DFT results

thermal ALD of NbSi₂ on Si-terminated NbSi₂(101̄2) using Nb(CH₃O)₅ and then Si₃H₈, doses: 10 Pa for 2 s then 100 Pa for 10 s, with 5 s purges / a mean-field microkinetic model on RPBE//rev-vdW-DF2 (worse than guessing on published processes) (remark: this model missed its lab check; growth from the precursor alone may be false; the model has no sink for the precursor's carbon, so any that stays limits growth; saturation is unsure, as dense layers rebuild the surface; no growth of NbSi2; that may be false, as this functional puts deposition too far uphill) / net Nb growth per cycle at 400 °C: 0.00 atoms/nm² / net Si growth per cycle at 400 °C: 0.00 atoms/nm²